We ran r²SCAN+rVV10 on SnZnO2 in Pm and found that its average volume per atom is 14.4 Å³/atom.